Calculated properties

r²SCAN predicts that orthorhombic Sn$_2$AuSr (Cmcm, no. 63) has a lattice parameter a of 4.708 Å, a lattice constant b of 20.29 Å, a c-axis length of 4.636 Å, a density of 7.827 g/cc, a mean nearest-neighbor separation of 2.930 Å and a minimum distance from Au to its nearest neighbors of 2.675 Å.

GGA-PBEsol gives Mg2Gd (Fd-3m) a total magnetic moment per atom of 2.52 μB/atom.

SevenNet-l3i5 (machine-learned potential) predicts that trigonal Co$_9$FeCr$_2$N$_3$ (P-3m1, no. 164) has a bulk modulus B of 170 GPa.

DFT-LDA gives monoclinic CuCo$_2$VZr$_2$ (P2$_1$/m, no. 11) (remark: doubtful: it includes the strain energy of another functional's geometry) an E$_f$ of -0.26 eV per atom.

HSE predicts that tetragonal SnLu$_4$SiS$_2$ (I-4m2, no. 119) has a calculated band gap E$_g$ of 0.00 eV.

r²SCAN gives Ti3MoIr4 (R-3m) an E$_f$ of -0.68 eV per atom.

PET-MAD-S 1.6 (machine-learned potential) predicts that tetragonal BiIn$_2$AgSe$_2$ (I-4m2, no. 119) has a c$_{44}$ of 14.42 GPa, a Poisson's ratio from the Hill-averaged bulk and shear moduli of 0.365, a v$_L$ (polycrystal) of 3.092 km/s, a transverse elastic wave velocity in the polycrystal of 1.426 km/s and a Debye temperature from elastic constants of 151.9 K.

GGA-PBEsol gives orthorhombic TaCa$_2$O$_3$ (Immm, no. 71) (at 8 GPa) a density of states within about 0.2 eV of the Fermi energy of 0.357 states/eV per atom.

r²SCAN predicts that tetragonal Al$_3$Co$_4$V (P4/mmm, no. 123) has a density of states within about 0.2 eV of the Fermi energy of 0.507 states/eV per atom, a spin polarisation in the vicinity of the Fermi level of 67.28 % and a largest local magnetic moment (spin contribution) of 1.078 Bohr magnetons.

PET-OMat-S (machine-learned potential) predicts that Hf2Ti6SiGe3 (C2) has a bulk modulus B of 130 GPa.

WC predicts that Rb₃KZn₂Pb₂ (Pm) (-2.25% (001) biaxial strain, out-of-plane dimension fixed) has a calculated band gap E$_g$ of 0.21 eV.

rev-vdW-DF2 gives orthorhombic WMo$_3$Te$_8$ (Imm2, no. 44) ((010) in-plane biaxial strain of +1.5%, no out-of-plane cell relaxation) a hole effective mass (harmonic mean over directions) of 1.359 mₑ, a strain energy of 5.212 meV per atom and a half-trace of the in-plane stress tensor (compression negative) of 2.219 GPa.

HSE12 predicts that trigonal Al$_4$Ga$_2$N$_5$P (P3m1, no. 156) has a calculated band gap E$_g$ of 0.00 eV.

HSE predicts that tetragonal Nb$_2$CoLaO$_7$Br (P4/mmm, no. 123) ((001) in-plane biaxial strain of +1.5%, no out-of-plane cell relaxation) has a total magnetic moment per atom of 0.25 μB/atom.

DFT-LDA predicts that rhombohedral Al$_2$CoFe$_4$ (R-3m, no. 166) has a V/N of 10.8 A^3/atom.

r²SCAN gives CaB2GeO6 (R-3) a conduction-band effective mass of 1.31 mₑ.

PBE+U gives monoclinic Mn$_3$Rb$_2$O$_4$ (C2/c, no. 15) a lattice parameter a of 15.80 Å, a lattice constant b of 6.818 Å, a c-axis length of 5.976 Å and a conventional unit cell angle β of 102.4 deg.

GGA-PBEsol gives tetragonal Cu$_2$Co (I4/mmm, no. 139) a total magnetic moment per atom of 0.52 μB/atom.

HSE gives Li2SrGeS3Se (Cm) an E$_f$ of -1.33 eV per atom.

r²SCAN predicts that tetragonal Nb$_5$V$_3$ (P4/mmm, no. 123) has a V/N of 16.3 A^3/atom.

GGA-PBEsol predicts that tetragonal Ni$_3$Hf$_5$ (P4/mmm, no. 123) has an E$_f$ of -0.34 eV per atom.

MS0 gives hexagonal InPt$_2$ (P6$_3$/mmc, no. 194) (-2% equibiaxial strain in (0001)) a density of states within about 0.2 eV of the Fermi energy of 0.286 states/eV per atom, a strain energy of 20.29 meV per atom and a half-trace of the in-plane stress tensor (compression negative) of -10.21 GPa.

SCAN gives trigonal AlSiO$_3$ (P-31m, no. 162) (+2% uniaxial strain parallel to [1-100]) (remark: doubtful) a conduction-band effective mass of 1.20 mₑ.

r²SCAN predicts that monoclinic PdTcO$_4$ (P2$_1$/c, no. 14) (+1.5% equibiaxial strain in (001)) has a maximum first-shell O–neighbour separation r$_{max}$ of 2.144 Å and an ε$_⊥$ (normal to the (001) plane) of -1.267 %.